Computed values

| Crystal | Space group | System | Functional | Result | expt. |
|---|---|---|---|---|---|
| H2CdO2 | No. 164 | +1% biaxial strain in the (0001) plane | PBE+D3(BJ) | Hill shear modulus 23.52 GPa; Hill Young's modulus EH 60.42 GPa; elastic stiffness constant C11 107.8 GPa; elastic stiffness constant C12 50.60 GPa; elastic stiffness constant C13 22.27 GPa | - |
| AlInP2 | No. 115 | - | PBEsol | Hill shear modulus 38.11 GPa; Hill Young's modulus EH 98.06 GPa; elastic stiffness constant C11 136.5 GPa; elastic stiffness constant C12 35.33 GPa; elastic stiffness constant C13 59.53 GPa | - |
| zinc blende aluminum arsenide | - | +1.5% uniaxial strain along [111] | PBEsol | Hill shear modulus 39.48 GPa; Hill Young's modulus EH 99.59 GPa; energy relative to the unstrained structure 1.965 meV/atom; uniaxial stress (+ tensile, − compressive) 1.858 GPa; Poisson's ratio (Hill) 0.261 | unstrained AlAs (F-43m): shear modulus 42.4 GPa, Young's modulus 116 GPa, Poisson's ratio 0.27 |
| Heusler HfPd2Al | Fm-3m | at 4 GPa | PET-OMAD-S (machine-learned potential) | Hill shear modulus 28.09 GPa; Hill Young's modulus EH 80.03 GPa; elastic stiffness constant C11 205.2 GPa; elastic stiffness constant C12 161.8 GPa; elastic stiffness constant C44 33.40 GPa; Poisson's ratio (Hill) 0.424 | - |
| Al2CuAg | No. 187 | - | PET-OMAD-S (machine-learned potential) | Hill shear modulus 32.67 GPa; Hill Young's modulus EH 88.79 GPa; elastic stiffness constant C11 144.7 GPa; elastic stiffness constant C12 81.60 GPa; elastic stiffness constant C13 80.08 GPa; elastic stiffness constant C33 172.6 GPa | - |
| CuZnY2 | No. 225 | - | PET-OMAD-S (machine-learned potential) | Hill shear modulus 31.62 GPa; Hill Young's modulus EH 81.94 GPa; maximum phonon frequency at Γ (simulation cell) 160.4 cm-1; mixing energy relative to YZn and YCu in the Pm-3m structure 12.00 meV/atom; Poisson's ratio (Hill) 0.296; isotropic aggregate VP 4.240 km/s | - |
| GaBP2 | No. 115 | +1% biaxial strain in the (001) plane | PBEsol | Hill shear modulus 82.16 GPa; Hill Young's modulus EH 197.7 GPa; elastic stiffness constant C11 221.6 GPa; elastic stiffness constant C12 32.37 GPa; elastic stiffness constant C13 69.62 GPa | - |
| Hg2STe | No. 115 | - | PBEsol | Hill shear modulus 10.84 GPa; Hill Young's modulus EH 30.30 GPa; elastic stiffness constant C11 74.79 GPa; elastic stiffness constant C12 30.00 GPa; elastic stiffness constant C13 43.62 GPa; elastic stiffness constant C33 59.44 GPa | - |
| InBP2 | No. 115 | - | PBEsol | Hill shear modulus 55.70 GPa; Hill Young's modulus EH 141.1 GPa; elastic stiffness constant C11 177.4 GPa; elastic stiffness constant C12 39.29 GPa; elastic stiffness constant C13 70.24 GPa; elastic stiffness constant C33 201.3 GPa | - |
| ZnCdO2 | No. 160 | - | PET-OMAD-S (machine-learned potential) | Hill shear modulus 25.46 GPa; Hill Young's modulus EH 71.17 GPa; elastic stiffness constant C11 148.7 GPa; elastic stiffness constant C12 88.33 GPa; elastic stiffness constant C13 93.38 GPa; elastic stiffness constant C33 211.3 GPa | - |
| MoW2RuC4 | No. 25 | - | SevenNet-0 (machine-learned potential) | Hill shear modulus 82.08 GPa; Hill Young's modulus EH 223.0 GPa; Poisson's ratio (Hill) 0.358; isotropic aggregate VP 5.534 km/s; polycrystalline transverse sound velocity 2.599 km/s; θD^el 398.2 K | - |
| WCr3 | No. 225 | - | PET-OMAD-S (machine-learned potential) | Hill shear modulus 98.46 GPa; Hill Young's modulus EH 262.6 GPa; maximum phonon frequency at Γ (simulation cell) 292.0 cm-1; ΔE_mix vs. Im-3m Cr and Im-3m W 58.69 meV/atom; Poisson's ratio (Hill) 0.333; isotropic aggregate VP 5.878 km/s | - |
| B1 potassium iodide | - | at 3 GPa | PBE | Hill shear modulus 7.93 GPa; Hill Young's modulus EH 21.45 GPa; elastic stiffness constant C11 58.39 GPa; elastic stiffness constant C12 6.93 GPa; elastic stiffness constant C44 2.58 GPa | KI (Fm-3m) at ambient pressure: shear modulus 5.8 GPa (polycrystal, 298 K), Young's modulus 14 GPa, C11 27 GPa (single crystal, 298 K), C12 4.5 GPa (295 K); KI (fcc, Fm-3m) at ambient pressure: C44 3.69 GPa (single crystal, 300 K, adiabatic, ultrasonic) |
| Ni2CaSi2 | No. 139 | - | PET-OMAD-S (machine-learned potential) | Hill shear modulus 51.60 GPa; Hill Young's modulus EH 133.6 GPa; elastic stiffness constant C11 187.9 GPa; elastic stiffness constant C12 41.47 GPa; elastic stiffness constant C13 86.93 GPa; elastic stiffness constant C33 169.1 GPa | - |
| Al2PN | P-4m2 | - | PBEsol | Hill shear modulus 59.20 GPa; Hill Young's modulus EH 153.3 GPa; elastic stiffness constant C11 196.8 GPa; elastic stiffness constant C12 80.11 GPa; elastic stiffness constant C13 102.1 GPa; elastic stiffness constant C33 160.1 GPa | - |
| scheelite strontium tungstate | No. 88 | - | PBEsol | Hill shear modulus 31.78 GPa; Hill Young's modulus EH 83.05 GPa; elastic stiffness constant C11 119.9 GPa; elastic stiffness constant C12 64.72 GPa; elastic stiffness constant C13 44.21 GPa | - |